DFT results

According to r²SCAN ΔSCF, a vacant O site in zircon-type hafnium silicate (charge 0, atom: Si with 3 O at 1.68 Å, 1.4 Å from the defect) (remark: such values missed their lab check; the frozen core may make Si's shifts 10 to 20% too large) has an E$_B$(Si 2p) − E$_B$(Si 2p, perfect crystal) of -1.22 eV, a Si 2p initial-state CLS vs. defect-free bulk of -0.54 eV and a screening contribution to the Si 2p binding-energy shift with respect to the pristine crystal of -0.68 eV. At the ωB97X-D3(BJ) level, gaseous ScH2(OH)⁻ (doublet, anion of: dihydrido(hydroxo)scandium) shows a scandium–hydrogen distance (centre to ligand) of 1.923 Å, a d(Sc–O) of 1.928 Å, a H–Sc–H valence angle of 114 deg and a θ(H–Sc–O) of 114 deg. At the r²SCAN+rVV10 level, hydroxylated anatase TiO$_2$(001), with 4.7 terminal OH per nm², after replacing 1.6 OH per nm² by Cl (lateral cell area of 1.28 nm²) shows a number of cleaved back bonds in the supercell of 0.0. At the r²SCAN+rVV10//rev-vdW-DF2 level, Al(CH$_3$) on Co(0001) (simulation cell of 0.85 nm² in the surface plane) (remark: not checked against measurements) shows an average formation energy per adsorbed species at 1.2 per square nanometre, referred to solid aluminum and the gases CH$_4$ and H$_2$ of -0.59 eV and an average formation energy per adsorbed species at 3.5 per square nanometre, referred to solid aluminum and the gases CH$_4$ and H$_2$ of -0.59 eV. According to scalar-relativistic LDA, an isolated pair of neutral Ar and Cr atoms (lowest electronic state found, relative to the separate atoms) (remark: not checked against measurements) has an E$_{int}$ at R = 1.8 Å of 2.838 eV, an E$_{int}$ at R = 2 Å of 1.237 eV, an E$_{int}$ at R = 2.2 Å of 0.484 eV, an E$_{int}$ at R = 2.4 Å of 0.169 eV, an E$_{int}$ at R = 2.6 Å of 0.034 eV and an E$_{int}$ at R = 2.8 Å of -0.026 eV. According to r²SCAN, F on O's site in amorphous In-Ga oxide (In:Ga = 1:5) (at an O site originally bonded to Ga at 1.84 Å, Ga at 1.90 Å, Ga at 1.98 Å) (remark: a learned potential made the glass; not checked against measurements; one site in one model; in a larger cell the conduction band may take its electrons) has a trap depth E$_c$ − E$_t$ (+/-) of -0.80 eV. At the a collision-limit estimate on PBE0-D3(BJ) level, the gas-phase reaction SnMe3(NiPr2) → SnMe3 + NiPr2 (remark: not checked against measurements) shows a log10 of an upper bound on the high-pressure rate constant in s⁻¹ at 200 °C of -7.2, a log10 of an upper bound on the high-pressure rate constant in s⁻¹ at 300 °C of -2.6 and a log10 of an upper bound on the high-pressure rate constant in s⁻¹ at 400 °C of 0.7. At the r²SCAN-D4/SMD//B3LYP-D4 with 12 explicit outer waters level, the ionization of [Al(H$_3$SiO$_4$)(H$_2$O)$_5$]²⁺ in water to H⁺ and the conjugate base [Al(H$_3$SiO$_4$)(OH)(H$_2$O)$_4$]⁺ (ligand, in any protonation state: silicate) (remark: the same calculation in ωB97M-V/SMD missed its lab check; the method's mean absolute error on like measurements is 2.6 log units) shows a pKa value at 25 °C of 2.3. According to rev-vdW-DF2//r²SCAN+rVV10, the removal of one surface atom as AlF3(g) on AlN(10-10), with one F on each top Al and one H on each top N, after replacing 4.3 N per nm² by 3 F each (0.93 nm² cell) (remark: not checked against measurements; a rebuilt layer, which a real surface needn't reach; an upper bound) has a lowest removal energy found among the sites, with any ligands supplied by the surface of 2.59 eV. According to dielectric-dependent range-separated hybrid r²SCAN, substitutional point defect Be_B in an unsupported h-BN monolayer (remark: depends on the cell's size; the conduction band edge is a weakly bound state; such values missed their lab check) has a trap depth E$_c$ − E$_t$ (+/0) of 7.35 eV. At the HSE06 ΔSCF on r²SCAN+rVV10 geometries level, a Cl atom (in ClH2Si; bonded to Si, and to Zr of the surface) of reacted SiH2Cl2 (split into ClH2Si (on O and Zr) and Cl (on Zr)) on pristine ($\bar{1}$11) facet of m-ZrO$_2$ (θ = 0.75 nm⁻²) (remark: its lab check passed, but had no case like this; other products may be lower) shows a Cl 2p3/2 core-electron binding energy (CEBE) from the adsorbate-free substrate's vacuum level on a scale anchored to one measured line of 205.21 eV. At the HSE06 on r²SCAN+rVV10 geometries level, a freestanding HfO$_2$ membrane with (011) faces and 6 cation layers, derived from the polar oIII polymorph (Pca2_1) (polarization along c, per 37 Å² cell: 3 H$_2$O on each side, 1 H⁺ removed from the positive side and added to the negative side) (remark: not checked against measurements; some molecules are loosely bound and turn easily; sensitive to the arrangement of H; the k-mesh can miss a band edge) shows an IE (positive polar face) of 7.27 eV, an IP (P⁻ surface) of 7.41 eV, a χ (P⁺ surface) of 1.01 eV, an electron affinity of the negative polar surface of 1.15 eV and a computed bandgap (counting any surface states) of 6.3 eV. According to LAK on r²SCAN geometries, a Ga atom (bonded to 4 O; 2.57 Å from the defect) at interstitial H (charge +1; as a hydroxyl; nearest metals In at 2.4 Å, Ga at 2.5 Å, Ga at 2.6 Å, Ga at 2.8 Å and Ga at 3.0 Å) in a-In–Ga–Zn–O with cation ratio In:Ga:Zn = 1:4:1 (remark: such values missed their lab check; a learned potential made the glass; the sign means little, as η is near 1) has a C_Q(⁷¹Ga) of 16.6 MHz. At the transition-state theory on r²SCAN+rVV10 level, the reaction Mo(NMe2)4 → C8H23MoN4* + H* (by C-H scission; Mo(NMe2)4 = tetrakis(dimethylamido)molybdenum) at a full inhibitor layer of butanethiol (bound by BuSH → C4H9S* + ½ H2; 5.9 per nm²), less one molecule per cell, on clean Mo(110) (supercell area 1.54 nm², p$_{gas}$ = 10 Pa) (remark: not checked against measurements; a higher saddle may lie on the way; a product has no bond to the surface, and might desorb; an unconfirmed saddle; its electronic state is in doubt; with estimated vibrations) shows a lg(r$_{net}$ / s⁻¹) per site, competing pathways excluded, T = 150 °C of -37.4, a lg(r$_{net}$ / s⁻¹) per site, competing pathways excluded, T = 250 °C of -31.2 and a lg(r$_{net}$ / s⁻¹) per site, competing pathways excluded, T = 350 °C of -27.1. At the GGA-PBEsol level, BaNi$_2$Si$_2$ (space group Cmcm) (r2SCAN cell and atomic positions, with c > a > b) shows a ρλ along the a axis at constant λ of 26.4 ×10⁻¹⁶ Ω m², a b-axis ρ₀λ figure of merit in the constant-mean-free-path approximation of 22.9 ×10⁻¹⁶ Ω m², a ρ₀λ product along c (constant mean free path approximation) of 22.5 ×10⁻¹⁶ Ω m² and a resistivity × mean free path (constant MFP, based on direction-averaged conductivity) of 23.8 ×10⁻¹⁶ Ω m². According to rev-vdW-DF2, SiN adsorbate on Al$_3$Ti(110), Al-terminated has a shortest interfacial N–Al bond, adsorbate N to surface Al of 1.89 Å, a shortest interfacial N–Ti bond, adsorbate N to surface Ti of 2.22 Å, a shortest interfacial Si–Al bond, adsorbate Si to surface Al of 2.59 Å, a shortest interfacial Si–Ti bond, adsorbate Si to surface Ti of 2.73 Å and a d_N–Si of the adsorbed species of 1.78 Å. At the r²SCAN+rVV10//rev-vdW-DF2 level, the reaction RuCp(CO)2* → RuCp(CO)* + CO* on Ru(10-15) (remark: the same calculation in rev-vdW-DF2 missed its lab check) shows an energy barrier for the surface reaction from the adsorbed initial state of 0.06 eV. According to r²SCAN with spin–orbit coupling, purple plague (AuAl2) (space group Fm-3m) (remark: not checked against measurements) has a ballistic-limit conductance per cross-sectional area, current crossing the (001) plane of 0.644 ×10¹⁵ S/m², a ballistic-limit conductance per cross-sectional area, current crossing the (110) plane of 0.654 ×10¹⁵ S/m², a ballistic-limit conductance per cross-sectional area, current crossing the (111) plane of 0.699 ×10¹⁵ S/m² and a direction-averaged specific Sharvin conductance of 0.668 ×10¹⁵ S/m². According to r²SCAN+rVV10, antipolar o-HfO$_2$ (Pbca) with C substituted at 3.12% of the cation sites (unstressed, disorder represented by a single Hf$_{31}$CO$_{64}$ quasirandom cell) has a Bader charge of C (average) of 2.36 e, a Bader charge of Hf (average) of 2.73 e and a Bader charge of O (average) of -1.36 e. According to PBE0-D3(BJ)/SMD//B3LYP-D4, the Ge(SiH$_3$)$_2$F-H + HO$_2$⁻ reaction (Ge-H oxidation in water, cluster model of SiGe) (explicit solvation by 3 extra waters, 1 molar etchant, oxidation in more than one elementary step) (remark: this method missed its lab check; no saddle was found, so a constrained structure stands in for it) has a free energy of the Ge–O bond-forming transition state TS1 relative to the isolated reactants at 25 °C of 17.5 kJ mol⁻¹. According to PBEsol (partly with r²SCAN force constants) + T-matrix and Boltzmann transport, a C dopant on a N site in beta-silicon nitride (-1 charged defects on the threefold-axis N site (2c), 1×10^20 per cm³, phonon scattering by free carriers not included) (remark: the same calculation in r2SCAN missed its lab check on dopants that give free carriers; the change in the bonds probably reaches beyond the atoms calculated; this method makes the pure crystal's conductivity far too high) has a mean phonon-defect scattering rate at 2 THz (mass perturbation only) of 0.00077 ns⁻¹, a mean phonon-defect scattering rate at 3 THz (mass perturbation only) of 0.0047 ns⁻¹, a mean phonon-defect scattering rate at 4 THz (mass perturbation only) of 0.0097 ns⁻¹, a mean phonon-defect scattering rate at 6 THz (mass perturbation only) of 0.071 ns⁻¹, a mean phonon-defect scattering rate at 8 THz (mass perturbation only) of 0.39 ns⁻¹ and a mean phonon-defect scattering rate at 12 THz (mass perturbation only) of 3.9 ns⁻¹. According to PBE0-D3(BJ), gaseous MoOCl3 has an electric dipole moment of 0.85 D, an orbital energy of the HOMO, ε$_{HOMO}$ of -7.22 eV, a computed H-L gap of 2.99 eV, a ZPVE of 18.0 kJ mol⁻¹ and a S°(298 K) of 374 J/(mol K). At the r²SCAN-D4/SMD//B3LYP-D4 with no outer waters level, the aqueous conversion of [Bi(C2O4)(H2O)6]⁺ (square antiprismatic, singlet, ligand bound by 2 carboxyl O) to [Bi(C2O4)(H2O)4]⁺ (octahedral, singlet, ligand bound by 2 carboxyl O) (balanced by liquid water; ligand, in any protonation state: oxalate) (remark: not checked against measurements) shows a standard Gibbs energy change (ΔG°, 25 °C) of 1.7 kJ mol⁻¹. According to r²SCAN ΔSCF, an O atom (neighbours In at 2.05 Å (which has 5 O), In at 2.06 Å (5 O), In at 2.14 Å (5 O)) in amorphous In-Zn-O with In:Zn = 5:1 (sample 2, generated by quenching, no defect introduced) (remark: not checked against measurements; a learned potential made the glass) has a core-electron binding energy shift ΔCEBE of O 1s from the O mean in the defect-free film of -0.21 eV.